DFT results

HISS run on CaInClBr2 in Cmcm finished: calculated lowest direct band-gap energy E_dir = 4.563 eV, direction-averaged hole mass mh (harmonic mean) = 1.377 m₀
HSE06 run on Cu2V(10-10) in P6/mmm, 10.7 Å film finished: electron work function = 5.06 eV
PET-MAD-S 1.6 (machine-learned potential) run on zinc-blende beryllium polonide finished: shear modulus (VRH average) = 32.23 GPa, Hill-averaged Young's modulus = 78.87 GPa, elastic constant C11 = 78.12 GPa, elastic constant C12 = 32.23 GPa, elastic constant C44 = 40.48 GPa, VRH Poisson's ratio = 0.223
HSE06 run on Al3In5As2Sb6 in Pm, Sb-site Te (site 1 of 6), 1 in 12 (remark: doubtful) finished: substitution energy E_sub = 0.36 eV
MACE-MPA-0 (machine-learned potential) run on Ga2Ir4Ca4SiGe in I4mm finished: cell volume per atom = 20.8 Å³/atom
TPSS run on HfCs2Cl5I in I4mm (remark: doubtful) finished: effective mass of electrons = 1.93 m₀
HSE06+D3 run on OsHBr4Cl2 in P-1 finished: magnetization M = 0.38 μB/atom
HISS run on orthorhombic IrV finished: calculated band-gap energy = 0.00 eV
HSE06 run on CsCN4O2 in P-1 finished: calculated band-gap energy = 2.68 eV
PBEsol run on ZnPt2Ti3 in Pmma, Ti-site vanadium (next to 4 Pt, 4 Ti and 4 Zn), 1 in 12 finished: DOS near EF (about ±0.4 eV) = 0.933 states/eV per atom, spin polarization around the Fermi energy = 0.78 %, largest atomic spin magnetic moment = 0.810 μB
SCAN+rVV10 run on ScRh4 in I4/m, (110) surface, 8.6 Å film finished: DOS near EF (about ±0.2 eV) = 1.411 states/eV per atom
PET-OMAD-S (machine-learned potential) run on W7Ta in P4/mmm, Ta-site Pb, 1 in 4 finished: substitution energy E_sub = 3.86 eV